When PtIr5S8 in F-43m is calculated with r2SCAN, the formation energy from the elements is -0.38 eV per atom.